Calculated properties

When ordered Mg0.8Hg0.2S (space group R3m, No. 160) is calculated with r²SCAN, the ΔEf is -1.35 eV/atom.

When Ca7ZnGe16O40 (space group Cm) is calculated with r2SCANh, the ΔEf is -2.22 eV/atom.

We ran r2SCANh on BaVTeO6 (space group P-31c, No. 163) and found that its ΔEf is -2.25 eV/atom.

We ran r2SCAN+rVV10 on Cd2ZnTe2Se (space group Cmc21, No. 36) and found that its ΔEf is -0.59 eV/atom.

We ran r2SCAN+rVV10 on CeSi (space group Pnma) and found that its ΔEf is -0.73 eV/atom.

We ran r²SCAN on Mg3Al9O15N (space group Pm, No. 6) and found that its ΔEf is -3.13 eV/atom.

When NaRhBi (space group P4/nmm, No. 129) is calculated with r²SCAN, the ΔEf is -0.29 eV/atom.

We ran r²SCAN on Ca2YBiO6 (space group R3, No. 146) and found that its ΔEf is -2.67 eV/atom.

When ZrNb2B4 (space group Immm) is calculated with r²SCAN, the ΔEf is -0.92 eV/atom.

When CaTi(BO3)2 (space group R-3, No. 148) is calculated with HSE, the ΔEf is -2.93 eV/atom.

We ran r2SCAN+rVV10 on cadmium(II) chloride (space group I-42d, No. 122) and found that its ΔEf is -1.31 eV/atom. Measurements on CdCl2 (C19, R-3m) find a formation enthalpy of -391.5 kJ/mol (298.15 K).

We ran GGA-PBEsol on CuPt-ordered Ga0.5Al0.5As (space group R3m, No. 160) and found that its ΔEf is -0.37 eV/atom.